Computed values

compound & space group & theory & remark & magnetic moment per atom [Bohr magnetons per atom] \\
\hline
Ta2NbSe2S4 & Cm & optB88-vdW & - & 0.00 \\
Na$_3$PaO$_4$ & I4/mmm, No. 139 & HSE06 & - & 0.00 \\
Rb$_2$NaMnF$_6$ & I4/mmm, No. 139 & HSE06 & the magnetic order is undecided & 0.40 \\
AgMg2GaTe4 & I-42m & r2SCAN+rVV10 & - & 0.00 \\
cryolite-type sodium hexafluoroscandate & - & r2SCAN & - & 0.00 \\
PrGaSi & Cmcm, No. 63 & r2SCAN & 4f moments left out & 0.00 \\
BaPd2In3 & P6/mmm & r2SCAN & - & 0.00 \\
Ba$_2$LaAgF$_8$ & I4/mmm, No. 139 & r2SCAN & - & 0.00 \\
CdZn$_2$Te$_3$ & Imm2, No. 44 & r2SCAN+rVV10 & - & 0.00 \\
Bi$_6$GaO$_{12}$ & R$\bar{3}$, No. 148 & r2SCAN & the magnetic order is undecided & 0.09 \\
AgS$_2$ & Pa$\bar{3}$, No. 205 & HSE06 & - & 0.00 \\
Sc$_2$HfSe$_4$ & Cmmm, No. 65 & r2SCAN+rVV10 & - & 0.00 \\
cotunnite-type titanium dioxide & Pnma, No. 62 & r2SCAN & - & 0.00 \\
Nd$_4$CS$_2$ & Cmmm, No. 65 & r2SCAN+rVV10 & 4f moments left out; the magnetic order is undecided & 0.09 \\
RbIn$_5$S$_8$ & C2/m, No. 12 & r2SCAN+rVV10 & - & 0.00 \\
AgBSe$_2$ & I$\bar{4}$2d, No. 122 & r2SCAN & - & 0.00 \\
Nb6SiC3 & P21/m & r2SCAN & - & 0.00 \\
ZnFe$_2$Cl$_8$ & C2/m, No. 12 & r2SCAN+U+rVV10 & - & 0.00 \\
Bi$_4$GeTe$_7$ & P$\bar{3}$m1, No. 164 & HSE06+D3 & - & 0.00 \\
ScV$_5$Ge$_5$ & C2/m, No. 12 & r2SCAN & the magnetic order is undecided & 0.07 \\
InGaAsP & I212121 & r2SCAN+rVV10 & - & 0.00 \\
Th$_2$NiC$_2$ & I4/mmm, No. 139 & r2SCAN & - & 0.00 \\
Be2GeSiN4 & Pc & r2SCAN+rVV10 & - & 0.00 \\
Nd$_5$Mg$_2$ & C2/c, No. 15 & r2SCAN+rVV10 & 4f moments left out & 0.00 \\
PdSnSe$_2$ & Pmn2$_1$, No. 31 & r2SCAN+rVV10 & - & 0.00 \\
Cu$_2$ZnSnSeS$_3$ & Cm, No. 8 & HSE06 & - & 0.00 \\
calcium peroxide & I4/mmm, No. 139 & r2SCAN+rVV10 & - & 0.00 \\
NaHoSe2 & R-3m & r2SCAN & 4f moments left out & 0.00 \\
PbPtTe & P2$_1$3, No. 198 & r2SCAN+rVV10 & - & 0.00 \\
Zr$_3$O$_3$N$_2$ & Cmcm, No. 63 & r2SCAN & - & 0.00 \\
Sc$_3$Ni$_2$Si$_3$ & Cmcm, No. 63 & r2SCAN & - & 0.00 \\
La$_2$B$_8$O$_{15}$ & P2/c, No. 13 & r2SCAN & - & 0.00 \\